{"formula": "(11-20)-oriented MgHg2ZnS4 surface", "sg": "R3m, No. 160", "case": "t_film = 10.1 Å", "xc": "HISS", "computed min. direct gap [eV]": 2.710}
{"formula": "Y2PdGa7", "sg": "P4mm, No. 99", "case": "neutral vacancy on the Ga sublattice (site 1 of 5), 30-atom supercell, referenced to the pure elements", "xc": "r²SCAN+D3(BJ)-ATM", "remark": "doubtful: it includes the strain energy of another functional's geometry", "ΔEf [eV]": 1.14}
{"formula": "Sr5Ag3", "sg": "Fmmm", "case": "Ba substituting for Sr (4-fold site), 1 in 20", "xc": "PET-OMat-S (machine-learned potential)", "substitutional energy [eV]": 0.20}
{"formula": "(100)-oriented La6PtZn5 surface", "sg": "Cmmm, No. 65", "case": "t_film = 7.8 Å", "xc": "r²SCAN+rVV10", "density of states within about 0.2 eV of the Fermi energy [states/eV per atom]": 0.867}
{"formula": "UAu2Sn", "sg": "R-3m, No. 166", "case": "Cu on the Au site, 1-in-16 replacement", "xc": "SOGGA", "density of states within about 0.4 eV of the Fermi energy [states/eV per atom]": 1.684, "spin polarization P close to the Fermi level [%]": 0.22, "net spin magnetization integrated over the cell [Bohr magnetons]": 0.109, "maximum spin magnetic moment on a single atom [Bohr magnetons]": 2.103}
{"formula": "SrHfCu4Al2", "sg": "P-6m2", "case": "Co substituting for Cu (7-fold site), 1 in 16", "xc": "DFT-HSE06", "density of states within about 0.4 eV of the Fermi energy [states/eV per atom]": 0.402}
{"formula": "YbPdTl", "sg": "P31m, No. 157", "xc": "r²SCAN+SOC", "remark": "doubtful: the average over energy may be far from the value at the Fermi level itself, and can even change the other way", "density of states within about 0.4 eV of the Fermi energy [states/eV per atom]": 3.243}
{"formula": "HPbOI", "sg": "C2/m, No. 12", "case": "nanosheet, 3-layer", "xc": "r²SCAN+rVV10", "vertical distance between the top and bottom atoms [Å]": 17.75, "average layer-to-layer distance [Å]": 6.786}
{"formula": "Hf2Nb2WC5", "sg": "R3m, No. 160", "case": "B on the C site (next to 3 Hf and 3 W), 1-in-20 replacement", "xc": "DFT-r2SCAN", "density of states within about 0.4 eV of the Fermi energy [states/eV per atom]": 0.267}
{"formula": "LaCrO4", "sg": "P21/c", "case": "Cl substituting for O (site 1 of 4), 1 in 16", "xc": "DFT-r2SCAN", "substitutional energy [eV]": 1.57}
{"formula": "Ti8Si", "sg": "I4/mmm", "xc": "PET-OMat-S (machine-learned potential)", "mean atomic volume [Å³/atom]": 16.6}
{"formula": "(11-20)-oriented BaPdP surface", "sg": "P-6m2, No. 187", "case": "t_film = 4.2 Å", "xc": "DFT-r2SCAN", "remark": "doubtful", "density of states within about 0.2 eV of the Fermi energy [states/eV per atom]": 0.898}